Formula	Space group	System	Functional	Result	experiment
MgMo2O4	#227	u: 4.2, double counting: following, bands: r2scan, kelvin: 600	r²SCAN+DMFT at 600 K with U = 4.2 eV, paramagnetic	paramagnet's largest lasting local moment along one axis by DMFT 2.55 μB; largest instantaneous local moment along one axis by DMFT 2.76 μB	-
BrIN2Sr4	#166	-	diffusion Monte Carlo on cohesion (with LDA's fixed nodes, against r²SCAN)	correction by diffusion Monte Carlo to the cohesive energy -0.04 eV per atom	-
CdO8P2Zr	#12	-	HSE06	energy of formation -2.53 eV/atom	-
SeI2 (selenium diiodide)	#136	-	DD-r²SCANH with spin-orbit coupling	excess of the least direct gap over the band gap by DD-r2SCANH 0.21 eV	-
MgCN2	R-3m	-	HSE06	strongest infrared line in HSE06 2155 cm⁻¹; strength of the strongest infrared line in HSE06 2715 km/mol per formula unit; strength per volume of all the infrared lines in HSE06 96.19 km/mol per Å³; share of the strongest infrared line in the strength of all, in HSE06 65 %; highest vibration at Γ, without the longitudinal shift, in HSE06 2155 cm⁻¹	-
Fe13Ge2	#12	(001) slab	r²SCAN	surface energy 2.09 J/m2	-
O7SeTe2	#31	-	diffusion Monte Carlo on cohesion (with LDA's fixed nodes, against r²SCAN)	correction by diffusion Monte Carlo to the cohesive energy -0.17 eV per atom	-
Na3VO4 (trisodium vanadate)	#31	spin-unpolarized	r²SCAN+U+rVV10	density 2.63 g/cm³	Na3VO4 (cubic): density = 2.722 g/cm³
ordered In0.75Ga0.25Sb	#215	-	r²SCAN+rVV10	energy of formation 0.01 eV/atom	-
Ba3O12Ta4	#229	-	r²SCANh	density 8.39 g/cm³; energy above competing phases 38 meV/atom	-
O12Y4Zr3	#1	spin-unpolarized	r²SCAN	energy of formation -3.84 eV/atom	-
N2SeU2	#164	-	r²SCAN	energy of formation -1.81 eV/atom	-